{"compound": "α-Al2O3(0001) surface without adsorbates", "system": "band of the rock of CH3 bonded to Si (mixed with the antisymmetric Si-C stretch of CH3 bonded to Si; the 3rd highest in wavenumber of 3 such; 2 modes per cell) at the reacting site after the step SiMe3(NMe2) → SiMe3* + NMe2*, 1.4 nm² surface cell", "method": "PBEsol", "remark": "not checked against measurements; the product may have lower forms", "infrared intensity per cell for polarization perpendicular to the surface [km/mol]": 2.6}
{"compound": "low-cristobalite SiO2(101) carrying 4.9 single silanol (≡Si–OH) sites per nm²", "system": "etch step (*O)2SiF2 + CHF3(g) → (*O)SiF3 + *OCHF2 (CHF3 breaking the Si-O back bond; once the site has reacted with 1 HF), cell area 1.63 nm²", "method": "HSE06-D3(BJ)//r²SCAN+rVV10 with a CCSD(T) cluster correction", "remark": "not checked against measurements", "initial-state adsorption energy E_ad (negative for binding) [eV]": -0.24, "ΔE_rxn from isolated reactants to product [eV]": 0.06}
{"compound": "P6_3mc ZnO with a substitutional H_O concentration of 8.8×10²⁰ cm⁻³ (2.08% of O sites)", "system": "periodically repeated neutral impurity with 3m point symmetry, at the pure host's r2SCAN lattice constants, SOC not included", "method": "TASK on r²SCAN geometries", "remark": "not checked against measurements; another form is close in energy, and other methods may prefer it", "band velocity renormalization v/v_undoped at the Fermi surface (corrected for Brillouin-zone folding)": 0.90, "spectral weight of the band crossing E_F after unfolding [%]": 90, "H-derived fraction of the band at the Fermi level E_F [%]": 0.6, "host band weight on the substitution site before doping (at the Fermi surface) [%]": 1.1}
{"compound": "gaseous ScCp2(vinyl)", "method": "PBE0-D3(BJ)", "molecular dipole moment [D]": 1.78, "highest occupied molecular orbital (HOMO) energy [eV]": -6.46, "computed HOMO–LUMO gap [eV]": 5.03, "zero-point vibrational energy (ZPVE) [kJ/mol]": 549.9, "S⦵(298 K) [J/(mol K)]": 470, "harmonic wavenumber of the most intense infrared absorption [1/cm]": 808}